compound; space group; system; method; remark; result
monoclinic hafnium oxide; P21/c, #14; interstitial carbon, charge -1, spin 1/2, about C1 symmetry, nucleus: O with 4 Hf at 2.12 to 2.32 Å, 2.64 Å from the atom with the most spin; PBEsol on HSE06 geometries; "this charge is never the stable one; the sign means little, as η is near 1"; ¹⁷O quadrupolar coupling constant CQ 0.42 MHz
α-quartz silica; P3221, #154; substitutional phosphorus impurity at the oxygen site, charge +1, spin 1, about C1 symmetry, nucleus: O with 2 Si at 1.60 to 1.63 Å, 3.02 Å from the atom with the most spin; r2SCAN on HSE06 geometries; the ground state is unsure; "¹⁷O quadrupolar coupling constant CQ -4.62 MHz; site spin magnetisation (Voronoi-cell integration) 0.043 electrons"